Calculated properties

Calculations on chalcopyrite AgInS2 [I-42d] with PBE yield a computed bandgap of 0.34 eV. Experiment gives it a band gap of 1.9 eV (chalcopyrite, direct, at unspecified low temperature, electroreflectance). Calculations on orthorhombic ZnBi [Pbca] with LDA yield a lattice parameter a of 6.316 Å, a lattice parameter b of 7.834 Å and a lattice parameter c of 8.195 Å.